Computed values

Ca2Cu3O5 [Immm]; r2SCAN+U; total magnetic moment per atom 0.00 μB/atom
Cs5Au4I [P4/mmm]; r2SCAN shifted to the HSE06 gap with spin–orbit coupling; calculated absorption edge offset above Eg 0.41 eV; direct optical absorption onset E_onset at 10 μm⁻¹ 2.48 eV; absorption coefficient at 589 nm from direct transitions 1.8 per μm; ideal solar cell efficiency η (thickness L = 0.5 μm, direct absorption) 17.6 %
LaZrCo10 [Pmmm]; r2SCAN; average net Bader charge per La atom 1.40 e; average net Bader charge per Zr atom 1.65 e; average net Bader charge per Co atom -0.30 e
Mn3PdS6 [R-3]; r2SCAN; average Bader volume per Mn atom 9.4 Å³; average Bader volume per Pd atom 15.8 Å³; average Bader volume per S atom 22.6 Å³
Cs3VCl6·4H2O [Immm]; r2SCAN+U; site-averaged V spin moment (incl. induced contributions) 2 μB
K4LiCu3F12 [Im-3m]; r2SCAN; total magnetic moment per atom 0.00 μB/atom
LaScMg6 [P4/mmm]; r2SCAN; average net Bader charge per La atom 0.68 e; average net Bader charge per Sc atom 0.61 e; average net Bader charge per Mg atom -0.21 e
ordered CsMg0.5Cd0.5Bi [P-4m2]; r2SCAN+rVV10; average net Bader charge per Cs atom 0.67 e; average net Bader charge per Mg atom 1.50 e; average net Bader charge per Cd atom 0.16 e; average net Bader charge per Bi atom -1.49 e
CoSb2Se4 [C2/m]; r2SCAN+rVV10; calculated band gap Eg 0.46 eV
Ag8Zn2Al [C2/m]; r2SCAN; average net Bader charge per Ag atom -0.21 e; average net Bader charge per Zn atom 0.30 e; average net Bader charge per Al atom 1.05 e
La3PtIn [C2/m]; r2SCAN; atomic volume 32.4 Å^3/atom
Ti2Pt3Zn2 [R-3m]; r2SCAN; real dielectric function ε1(633 nm) 3.2; imaginary part of the relative permittivity at 633 nm 20
HfIrPdAl [F-43m]; r2SCAN; Hf 5d PDOS per atom integrated over occupied states 2.9; occupied Hf 5d band center relative to the Fermi level -3.65 eV; Ir 5d PDOS per atom integrated over occupied states 8.0; occupied Ir 5d band center relative to the Fermi level -3.38 eV; Pd 4d PDOS per atom integrated over occupied states 9.2; occupied Pd 4d band center relative to the Fermi level -4.13 eV
Ca3Cd2P4 [C2/m]; r2SCAN; minimum P–P interatomic distance 2.26 Å; Cd–P nearest-neighbor distance 2.61 Å; Ca–P nearest-neighbor distance 2.87 Å
MoCr5Si2 [P-4m2]; r2SCAN; plasma energy 4.26 eV; square root of the mean-square Fermi velocity 3.82 ×10⁵ m/s; figure of merit ρ0λ 10.5 ×10⁻¹⁶ Ω m²; ħω_p,min 4.08 eV; maximum Drude plasma frequency 4.61 eV; electrical resistivity times electron mean free path (ρ·λ) for transport along the best axis 9.26 ×10⁻¹⁶ Ω m²
haydeeite (Cu3Mg(OH)6Cl2); r2SCAN+U+rVV10; Mg quadrupolar coupling magnitude 6.03 MHz; highest zero-field quadrupole resonance frequency of the Mg nuclei 1.81 MHz; principal EFG component Vzz at the O site 9.54 ×10²¹ V/m²; asymmetry parameter of the electric field gradient at O 0.32; O quadrupolar coupling magnitude 5.90 MHz; highest zero-field quadrupole resonance frequency of the O nuclei 1.74 MHz